Simulation summary

Zr3Cu4Zn4 in C2/m | r2SCAN meta-GGA | absorptive part of the interband relative permittivity at 0.5 eV: 84 | absorptive part of the interband relative permittivity at 0.75 eV: 47 | absorptive part of the interband relative permittivity at 1 eV: 34 | absorptive part of the interband relative permittivity at 1.25 eV: 27 | absorptive part of the interband relative permittivity at 1.5 eV: 22 | absorptive part of the interband relative permittivity at 2 eV: 16
Pt2CuAu in C2/m | r2SCAN meta-GGA | absorptive part of the interband relative permittivity at 3 eV: 10 | absorptive part of the interband relative permittivity at 5 eV: 5.3
HfRh8Sb2 in Immm | r2SCAN meta-GGA | absorptive part of the interband relative permittivity at 3 eV: 15 | absorptive part of the interband relative permittivity at 5 eV: 8.8
ScPdIn2 in I4/mmm | r2SCAN meta-GGA | absorptive part of the interband relative permittivity at 0.5 eV: 75 | absorptive part of the interband relative permittivity at 0.75 eV: 48 | absorptive part of the interband relative permittivity at 1 eV: 37 | absorptive part of the interband relative permittivity at 1.25 eV: 36 | absorptive part of the interband relative permittivity at 1.5 eV: 29 | absorptive part of the interband relative permittivity at 2 eV: 19
K3Ag2Cl7 in I4/mmm | r2SCAN+rVV10 | absorptive part of the interband relative permittivity at 0.5 eV: 6.0 | absorptive part of the interband relative permittivity at 0.75 eV: 8.7 | absorptive part of the interband relative permittivity at 1 eV: 8.7 | absorptive part of the interband relative permittivity at 1.25 eV: 4.9 | absorptive part of the interband relative permittivity at 1.5 eV: 1.7 | absorptive part of the interband relative permittivity at 2 eV: 0.69
Ca2Cu5Zn12 in R-3m | r2SCAN meta-GGA | absorptive part of the interband relative permittivity at 0.5 eV: 161 | absorptive part of the interband relative permittivity at 0.75 eV: 97 | absorptive part of the interband relative permittivity at 1 eV: 63 | absorptive part of the interband relative permittivity at 1.25 eV: 38 | absorptive part of the interband relative permittivity at 1.5 eV: 24 | absorptive part of the interband relative permittivity at 2 eV: 11
Mg14CuSb in P-6m2 | r2SCAN meta-GGA | absorptive part of the interband relative permittivity at 3 eV: 5.4 | absorptive part of the interband relative permittivity at 5 eV: 1.2
Ba2RhCu in P6_3/mmc | r2SCAN+rVV10 | absorptive part of the interband relative permittivity at 0.5 eV: 49 | absorptive part of the interband relative permittivity at 0.75 eV: 34 | absorptive part of the interband relative permittivity at 1 eV: 22 | absorptive part of the interband relative permittivity at 1.25 eV: 11 | absorptive part of the interband relative permittivity at 1.5 eV: 12 | absorptive part of the interband relative permittivity at 2 eV: 12
Sc2ZrAg6 in C2/m | r2SCAN meta-GGA | absorptive part of the interband relative permittivity at 0.5 eV: 76 | absorptive part of the interband relative permittivity at 0.75 eV: 39 | absorptive part of the interband relative permittivity at 1 eV: 26 | absorptive part of the interband relative permittivity at 1.25 eV: 25 | absorptive part of the interband relative permittivity at 1.5 eV: 22 | absorptive part of the interband relative permittivity at 2 eV: 15
Sc5AuGa2 in I4/mcm | r2SCAN meta-GGA | absorptive part of the interband relative permittivity at 0.5 eV: 69 | absorptive part of the interband relative permittivity at 0.75 eV: 57 | absorptive part of the interband relative permittivity at 1 eV: 41 | absorptive part of the interband relative permittivity at 1.25 eV: 30 | absorptive part of the interband relative permittivity at 1.5 eV: 24 | absorptive part of the interband relative permittivity at 2 eV: 11
CuSc6Se5 in C2/m | r2SCAN meta-GGA | absorptive part of the interband relative permittivity at 3 eV: 4.5 | absorptive part of the interband relative permittivity at 5 eV: 8.5
Zn2Ga4Al3 in P3m1 | r2SCAN meta-GGA | absorptive part of the interband relative permittivity at 3 eV: 3.3 | absorptive part of the interband relative permittivity at 5 eV: 0.84
ordered Sr0.5Ca0.5Pt4B in P6/mmm | r2SCAN meta-GGA | absorptive part of the interband relative permittivity at 0.5 eV: 47 | absorptive part of the interband relative permittivity at 0.75 eV: 39 | absorptive part of the interband relative permittivity at 1 eV: 34 | absorptive part of the interband relative permittivity at 1.25 eV: 37 | absorptive part of the interband relative permittivity at 1.5 eV: 28 | absorptive part of the interband relative permittivity at 2 eV: 20
Ti5VC5 in C2/m | r2SCAN meta-GGA | absorptive part of the interband relative permittivity at 3 eV: 15 | absorptive part of the interband relative permittivity at 5 eV: 12
Sc3MgC in P6_3/mmc | r2SCAN meta-GGA | absorptive part of the interband relative permittivity at 3 eV: 9.8 | absorptive part of the interband relative permittivity at 5 eV: 6.7
BaPt2GeSb in P2_1/m | r2SCAN meta-GGA | absorptive part of the interband relative permittivity at 3 eV: 6.3 | absorptive part of the interband relative permittivity at 5 eV: 7.7
Ta5W4Zn in P4/mmm | r2SCAN meta-GGA | absorptive part of the interband relative permittivity at 3 eV: 18 | absorptive part of the interband relative permittivity at 5 eV: 17
Sr2RhAu3Ga4 in P-4m2 | r2SCAN meta-GGA | absorptive part of the interband relative permittivity at 3 eV: 7.2 | absorptive part of the interband relative permittivity at 5 eV: 5.9
Mg2PdAl3 in R-3m | r2SCAN meta-GGA | absorptive part of the interband relative permittivity at 0.5 eV: 50 | absorptive part of the interband relative permittivity at 0.75 eV: 60 | absorptive part of the interband relative permittivity at 1 eV: 66 | absorptive part of the interband relative permittivity at 1.25 eV: 41 | absorptive part of the interband relative permittivity at 1.5 eV: 30 | absorptive part of the interband relative permittivity at 2 eV: 23
MgSc2Nb3N6 in C2/m | r2SCAN meta-GGA | absorptive part of the interband relative permittivity at 3 eV: 6.7 | absorptive part of the interband relative permittivity at 5 eV: 4.9
ZrCoNi2 in P4/mmm | r2SCAN meta-GGA | absorptive part of the interband relative permittivity at 0.5 eV: 25 | absorptive part of the interband relative permittivity at 0.75 eV: 21 | absorptive part of the interband relative permittivity at 1 eV: 20 | absorptive part of the interband relative permittivity at 1.25 eV: 23 | absorptive part of the interband relative permittivity at 1.5 eV: 24 | absorptive part of the interband relative permittivity at 2 eV: 51
Ag3Al5 in Cm | r2SCAN meta-GGA | absorptive part of the interband relative permittivity at 0.5 eV: 139 | absorptive part of the interband relative permittivity at 0.75 eV: 133 | absorptive part of the interband relative permittivity at 1 eV: 90 | absorptive part of the interband relative permittivity at 1.25 eV: 59 | absorptive part of the interband relative permittivity at 1.5 eV: 45 | absorptive part of the interband relative permittivity at 2 eV: 28
Ru3Ga2Al in Cmmm | r2SCAN meta-GGA | absorptive part of the interband relative permittivity at 3 eV: 11 | absorptive part of the interband relative permittivity at 5 eV: 5.5
TiVGa2 in P4/mmm | r2SCAN meta-GGA | absorptive part of the interband relative permittivity at 3 eV: 14 | absorptive part of the interband relative permittivity at 5 eV: 10
Ag2In5 in I4/mmm | r2SCAN meta-GGA | absorptive part of the interband relative permittivity at 0.5 eV: 170 | absorptive part of the interband relative permittivity at 0.75 eV: 120 | absorptive part of the interband relative permittivity at 1 eV: 61 | absorptive part of the interband relative permittivity at 1.25 eV: 44 | absorptive part of the interband relative permittivity at 1.5 eV: 29 | absorptive part of the interband relative permittivity at 2 eV: 14
TiTaAu in P4/nmm | r2SCAN meta-GGA | absorptive part of the interband relative permittivity at 3 eV: 15 | absorptive part of the interband relative permittivity at 5 eV: 11
Zr2NbFe5B2 in P4/mbm | r2SCAN meta-GGA | absorptive part of the interband relative permittivity at 0.5 eV: 19 | absorptive part of the interband relative permittivity at 0.75 eV: 18 | absorptive part of the interband relative permittivity at 1 eV: 17 | absorptive part of the interband relative permittivity at 1.25 eV: 25 | absorptive part of the interband relative permittivity at 1.5 eV: 30 | absorptive part of the interband relative permittivity at 2 eV: 33
ScZr2Ga9 in P4/mmm | r2SCAN meta-GGA | absorptive part of the interband relative permittivity at 0.5 eV: 95 | absorptive part of the interband relative permittivity at 0.75 eV: 39 | absorptive part of the interband relative permittivity at 1 eV: 27 | absorptive part of the interband relative permittivity at 1.25 eV: 25 | absorptive part of the interband relative permittivity at 1.5 eV: 21 | absorptive part of the interband relative permittivity at 2 eV: 21
Hf3Mn2In3 in P-62m | r2SCAN meta-GGA | absorptive part of the interband relative permittivity at 0.5 eV: 51 | absorptive part of the interband relative permittivity at 0.75 eV: 45 | absorptive part of the interband relative permittivity at 1 eV: 39 | absorptive part of the interband relative permittivity at 1.25 eV: 30 | absorptive part of the interband relative permittivity at 1.5 eV: 31 | absorptive part of the interband relative permittivity at 2 eV: 18
Hf5NbZn4 in P4/mmm | r2SCAN meta-GGA | absorptive part of the interband relative permittivity at 0.5 eV: 52 | absorptive part of the interband relative permittivity at 0.75 eV: 37 | absorptive part of the interband relative permittivity at 1 eV: 35 | absorptive part of the interband relative permittivity at 1.25 eV: 25 | absorptive part of the interband relative permittivity at 1.5 eV: 22 | absorptive part of the interband relative permittivity at 2 eV: 24
Sc3NiIr2Al3 in P-62m | r2SCAN meta-GGA | absorptive part of the interband relative permittivity at 0.5 eV: 67 | absorptive part of the interband relative permittivity at 0.75 eV: 54 | absorptive part of the interband relative permittivity at 1 eV: 48 | absorptive part of the interband relative permittivity at 1.25 eV: 25 | absorptive part of the interband relative permittivity at 1.5 eV: 24 | absorptive part of the interband relative permittivity at 2 eV: 18
Sr3Rh2Ga4 in C2/m | r2SCAN meta-GGA | absorptive part of the interband relative permittivity at 3 eV: 8.0 | absorptive part of the interband relative permittivity at 5 eV: 4.4